r²SCAN+SOC predicts that orthorhombic MgPd₆Zn₅ (Cmmm) has a DOS near EF (about ±0.4 eV) of 0.247 states/eV per atom. HSE06 predicts that a neutral scandium vacancy defect in cubic Mg₇Sc (Fm3̄m) (supercell size: 64 atoms) has a DOS near EF (about ±0.4 eV) of 0.567 states/eV per atom. r²SCAN gives a neutral Ag-on-Pt antisite (next to 4 Pt and 8 Zn) in Pt3AgZn2 (P4/mmm) (24-atom cell) a DOS near EF (about ±0.4 eV) of 0.263 states/eV per atom. HSE12s+SOC predicts that triclinic GaAl₂N₂As (P1) has a DOS near EF (about ±0.4 eV) of 0.037 states/eV per atom. BEEF-vdW gives a neutral cobalt vacancy defect (site 5 of 5) in orthorhombic Co₇Ni₅ (Pmm2) (supercell size: 36 atoms) a DOS near EF (about ±0.4 eV) of 1.170 states/eV per atom, a spin polarization near the Fermi level of -71.43 %, a total magnetization of the cell of 43.16 μ_B and a maximum local spin moment of 1.752 μ_B. HSE06 predicts that trigonal PtNiCuAl₃ (P3m1) has a DOS near EF (about ±0.4 eV) of 0.211 states/eV per atom. rev-vdW-DF2 gives tetragonal Hf₅Zr₂C₇ (I4/mmm) a DOS near EF (about ±0.4 eV) of 0.151 states/eV per atom. HSE06 gives a gold dopant on an aluminum site in D03 Cu₃Al (1 out of 8) a DOS near EF (about ±0.4 eV) of 0.220 states/eV per atom. AM05 gives monoclinic Si₆GeSn₅ (Cm) a DOS near EF (about ±0.4 eV) of 0.120 states/eV per atom. HSE06 predicts that BaCuO2 (P4/mmm) has a DOS near EF (about ±0.4 eV) of 0.144 states/eV per atom. v2-sregTM predicts that Co substituting for Ni (next to 12 Ni) in CrNi3 (P4/mmm) (1 in 27) has a DOS near EF (about ±0.4 eV) of 1.294 states/eV per atom, a spin polarization near the Fermi level of -20.75 % and a maximum local spin moment of 1.820 μ_B. r²SCAN gives a germanium dopant on an aluminum site (site 2 of 3) in hexagonal MoAl₅ (P6₃22) (1 out of 30) a DOS near EF (about ±0.4 eV) of 0.193 states/eV per atom. GGA-PBEsol predicts that the neutral silver self-interstitial in tetragonal Au₁₂Ag₃Cu (P4/mmm) (supercell size: 32 atoms) has a DOS near EF (about ±0.4 eV) of 0.269 states/eV per atom. HSE06 predicts that a neutral aluminum vacancy defect (site 2 of 2) in tetragonal NbPt₁₂Al₃ (P4/mmm) (supercell size: 32 atoms) has a DOS near EF (about ±0.4 eV) of 0.458 states/eV per atom. r²SCAN predicts that a copper dopant on a niobium site (site 2 of 2) in orthorhombic NbIr (Pmma) (1 out of 12) has a DOS near EF (about ±0.4 eV) of 0.732 states/eV per atom. HSE06 gives a neutral tantalum vacancy defect in rhombohedral Ta₂PtAl₃ (R3̄m) (supercell size: 24 atoms) a DOS near EF (about ±0.4 eV) of 0.344 states/eV per atom. r²SCAN+D3(BJ) gives trigonal Hf₂TiSe₃Te₃ (P3m1) (remark: doubtful) a DOS near EF (about ±0.4 eV) of 0.241 states/eV per atom. EV93 gives neutral antisite gold on the copper sublattice in monoclinic AuCu₄ (C2/m) (supercell size: 30 atoms) a DOS near EF (about ±0.4 eV) of 0.285 states/eV per atom. LDA gives Ti4W4C5 (R3m) a DOS near EF (about ±0.4 eV) of 0.473 states/eV per atom. r²SCAN predicts that orthorhombic ZrTiW₂Si₈ (C222) has a DOS near EF (about ±0.4 eV) of 0.288 states/eV per atom. BEEF-vdW gives a neutral carbon interstitial in tetragonal In₉Sn₂Bi (P4/mmm) (supercell size: 24 atoms) a DOS near EF (about ±0.4 eV) of 0.483 states/eV per atom. HSEsol gives Sr2Bi3 (Pnna) a DOS near EF (about ±0.4 eV) of 0.238 states/eV per atom. r²SCAN gives a lithium dopant on an aluminum site in Nb₂AlC MAX phase (P6₃/mmc) (1 out of 8) a DOS near EF (about ±0.4 eV) of 0.385 states/eV per atom. HSE06 gives tetragonal SrRuO₃ (I4/mcm) a DOS near EF (about ±0.4 eV) of 0.186 states/eV per atom, a spin polarization near the Fermi level of -98.82 % and a maximum local spin moment of 1.269 μ_B. As measured, SrRuO3 (perovskite, Pnma) has an ordered moment of 1.4 μB (for Ru, neutron diffraction). r²SCAN+SOC predicts that a neutral Se-on-P antisite in Y8GaP3Se4 (R-3m) (32-atom cell) has a DOS near EF (about ±0.4 eV) of 0.297 states/eV per atom. GGA-PBEsol predicts that a scandium dopant on a terbium site in cubic TbCu₄In (F4̄3m) (1 out of 4) has a DOS near EF (about ±0.4 eV) of 0.908 states/eV per atom, a spin polarization near the Fermi level of -80.44 %, a total magnetization of the cell of 18.1 μ_B and a maximum local spin moment of 5.880 μ_B. GGA-PBEsol predicts that a neutral manganese vacancy defect (site 1 of 3) in orthorhombic Mn₅Al (Cmmm) (supercell size: 36 atoms) has a DOS near EF (about ±0.4 eV) of 1.117 states/eV per atom, a spin polarization near the Fermi level of 34.75 %, a total magnetization of the cell of 15.22 μ_B and a maximum local spin moment of 2.473 μ_B. HSE06 gives a neutral N-on-C antisite in Nb2MoCN2 (P3m1) (24-atom cell) a DOS near EF (about ±0.4 eV) of 0.089 states/eV per atom. GGA-PBEsol gives Ni substituting for Si in V5MnSi2 (P-4m2) (1 in 8) a DOS near EF (about ±0.4 eV) of 0.935 states/eV per atom. LDA predicts that a neutral Se-on-S antisite (site 3 of 3) in Sn4S3SeTe4 (P3m1) (36-atom cell) has a DOS near EF (about ±0.4 eV) of 0.352 states/eV per atom. r²SCAN+rVV10 predicts that a copper dopant on a silver site (next to 12 Ag) in cubic NiAg₇ (Fm3̄m) (1 out of 28) (remark: doubtful) has a DOS near EF (about ±0.4 eV) of 0.338 states/eV per atom. HSE06 gives tetragonal Nb₅Se₄ (I4/m) (remark: doubtful: the average over energy may be far from the value at the Fermi level itself, and can even change the other way) a DOS near EF (about ±0.4 eV) of 0.407 states/eV per atom.